{"compound": "Co2B", "space_group": "I4/mcm", "system": "+3% biaxial strain in the (001) plane", "method": "DFT (LDA)", "lattice strain perpendicular to the (001) planes [%]": -3.050}
{"compound": "tetragonal Fe2CoNi", "space_group": "P4/mmm", "system": "(001) plane strained biaxially by -2%", "method": "DFT-PBEsol", "lattice strain perpendicular to the (001) planes [%]": 3.782}
{"compound": "tetragonal Li6O2ClBr", "space_group": "P4/mmm", "system": "(001) plane strained biaxially by +1%", "method": "DFT-r2SCAN", "lattice strain perpendicular to the (001) planes [%]": -0.666}
{"compound": "tetragonal EuRu2GaAs", "space_group": "I4mm", "system": "(001) plane strained biaxially by -0.75%", "method": "DFT-PBE", "lattice strain perpendicular to the (001) planes [%]": 0.834}
{"compound": "tetragonal La2RuAlO6", "space_group": "I4/m", "system": "(001) plane strained biaxially by +1%", "method": "DFT-PBEsol", "lattice strain perpendicular to the (001) planes [%]": -0.761}
{"compound": "Zr2FeBiTe2", "space_group": "P-4m2", "system": "-3% biaxial strain in the (001) plane", "method": "DFT-PBEsol", "lattice strain perpendicular to the (001) planes [%]": 2.944}
{"compound": "CuBiS2", "space_group": "Pnma", "system": "+3.6% biaxial strain in the (001) plane", "method": "DFT-PBE", "remark": "doubtful", "lattice strain perpendicular to the (001) planes [%]": -3.897}
{"compound": "ε-Ti2N", "space_group": "P42/mnm", "system": "-1% biaxial strain in the (001) plane", "method": "DFT-PBE", "lattice strain perpendicular to the (001) planes [%]": 0.503}
{"compound": "tetragonal RuIr", "space_group": "P4/mmm", "system": "(001) plane strained biaxially by +0.75%", "method": "DFT-PBEsol", "lattice strain perpendicular to the (001) planes [%]": -0.604}
{"compound": "tetragonal CoNi2Sn6", "space_group": "I4/mmm", "system": "(001) plane strained biaxially by -1.6%", "method": "DFT-PBEsol", "lattice strain perpendicular to the (001) planes [%]": 1.390}
{"compound": "CuAu-I ordered InGaAs2", "system": "(001) plane strained biaxially by -1.5%", "method": "DFT-PBE", "lattice strain perpendicular to the (001) planes [%]": 1.409}
{"compound": "tetragonal MoWO6", "space_group": "P4/mmm", "system": "(001) plane strained biaxially by +0.5%", "method": "DFT-PBE", "lattice strain perpendicular to the (001) planes [%]": -0.076}
{"compound": "scheelite-type NaO4I", "space_group": "I41/a", "system": "(001) plane strained biaxially by -1.5%", "method": "DFT-PBE", "lattice strain perpendicular to the (001) planes [%]": 1.476}
{"compound": "Y2VPO8", "space_group": "I-4m2", "system": "-2% biaxial strain in the (001) plane", "method": "DFT-r2SCAN", "lattice strain perpendicular to the (001) planes [%]": 1.166}
{"compound": "tetragonal InScN2", "space_group": "P-4m2", "system": "(001) plane strained biaxially by -1%", "method": "DFT-PBEsol", "lattice strain perpendicular to the (001) planes [%]": 1.437}
{"compound": "CoNiSi4", "space_group": "P4/mmm", "system": "-1.2% biaxial strain in the (001) plane", "method": "DFT-PBE", "lattice strain perpendicular to the (001) planes [%]": 1.449}